Computed values

When CoWP2 (P63/mmc) is calculated with optB86b-vdW (remark: doubtful), the density of states within about 0.2 eV of the Fermi level is 0.433 states/eV per atom. We ran DFT (PBEsol) on the (001) surface of Ti4MoN4 (I4/m) (8.4 Å film) and found that its density of states within about 0.2 eV of the Fermi level is 0.469 states/eV per atom. We ran vdW-DF-cx on the (110) surface of Sc3Ru2Ni (P4/mmm) (6.7 Å film) and found that its density of states within about 0.2 eV of the Fermi level is 0.846 states/eV per atom. When the (1 0 0) facet of SrAu2Zn2 (#139) (thickness t = 6.3 Å) is calculated with hybrid DFT (HSE06) (remark: doubtful), the density of states within about 0.2 eV of the Fermi level is 0.339 states/eV per atom. We ran hybrid DFT (HSE06) on the (10-10) facet of CaTaN2 (#166) (thickness t = 9.1 Å) and found that its density of states within about 0.2 eV of the Fermi level is 0.294 states/eV per atom. When the (100) surface of Co2WSi2 (I4/mmm) (3.5 Å film) is calculated with HSE12s, the density of states within about 0.2 eV of the Fermi level is 0.410 states/eV per atom, the spin polarisation near the Fermi level is 24.24 % and the largest spin moment on one atom is 2.044 μB. We ran DFT-LDA on the (10-10) surface of Ru2Ir2CuAl3 (R-3m) (4.9 Å film) and found that its density of states within about 0.2 eV of the Fermi level is 1.293 states/eV per atom. We ran DFT (r2SCAN) on the (1 0 0) facet of Hf2Ga5 (#127) (thickness t = 14.0 Å) and found that its density of states within about 0.2 eV of the Fermi level is 0.640 states/eV per atom. We ran DFT-LDA on the (0 0 1) facet of Ti3V2N4 (#12) (thickness t = 12.4 Å) and found that its density of states within about 0.2 eV of the Fermi level is 0.646 states/eV per atom. When the (1 0 0) facet of TaNbWSi6 (#42) (thickness t = 4.6 Å) is calculated with HSE03, the density of states within about 0.2 eV of the Fermi level is 0.545 states/eV per atom. When the (0 1 0) facet of NiAuSn2 (#59) (thickness t = 9.0 Å) is calculated with DFT (PBEsol), the density of states within about 0.2 eV of the Fermi level is 0.496 states/eV per atom. When the (11-20) facet of ordered YTe0.5S0.5 (#160) (thickness t = 7.9 Å) is calculated with DFT (r2SCAN), the density of states within about 0.2 eV of the Fermi level is 0.646 states/eV per atom. We ran DFT (PBEsol) on the (1 0 0) facet of CrB-type vanadium monoboride (thickness t = 7.5 Å) and found that its density of states within about 0.2 eV of the Fermi level is 0.792 states/eV per atom. We ran hybrid DFT (HSE06) on the (001) surface of Ta5Sb4 (I4/m) (5.3 Å film) and found that its density of states within about 0.2 eV of the Fermi level is 0.541 states/eV per atom. We ran hybrid DFT (HSE06) on the (11-20) facet of ScMoO2 (#166) (thickness t = 4.5 Å) (remark: doubtful: a missing or small moment may come from starting with too little spin, or none) and found that its density of states within about 0.2 eV of the Fermi level is 0.333 states/eV per atom. We ran DFT (r2SCAN) on Ca5Mg (#123) and found that its density of states within about 0.2 eV of the Fermi level is 1.052 states/eV per atom. We ran hybrid DFT (HSE06) on Be2Zr (#191) and found that its density of states within about 0.2 eV of the Fermi level is 0.463 states/eV per atom and its mean Fermi velocity is 5.679 10⁵ m/s. We ran DFT (PBEsol) on the (1 1 0) facet of MgNbPt2 (#123) (thickness t = 6.1 Å) and found that its density of states within about 0.2 eV of the Fermi level is 0.543 states/eV per atom. When the (101) surface of Ir4Cu (I4/m) (12.8 Å film) is calculated with DFT (r2SCAN), the density of states within about 0.2 eV of the Fermi level is 0.873 states/eV per atom. We ran hybrid DFT (HSE06) on the (001) surface of NbNi4P2 (P42/mnm) (7.0 Å film) and found that its density of states within about 0.2 eV of the Fermi level is 0.402 states/eV per atom. We ran PBEsol+SOC on the (1 0 0) facet of U2Fe2Sn (#127) (thickness t = 7.2 Å) (remark: doubtful) and found that its density of states within about 0.2 eV of the Fermi level is 1.790 states/eV per atom, its largest spin moment on one atom is 1.048 μB and its largest orbital moment on one atom, in size is 1.049 μB. When the (1 1 0) facet of Ba2As (#225) (thickness t = 13.6 Å) is calculated with hybrid DFT (HSE06), the density of states within about 0.2 eV of the Fermi level is 0.588 states/eV per atom. When the (11-20) facet of YNi4GaAl2 (#166) (thickness t = 10.0 Å) is calculated with DFT (r2SCAN), the density of states within about 0.2 eV of the Fermi level is 0.541 states/eV per atom. We ran vdW-DF2 on the (100) surface of Ti7Rh (Immm) (4.6 Å film) and found that its density of states within about 0.2 eV of the Fermi level is 1.710 states/eV per atom.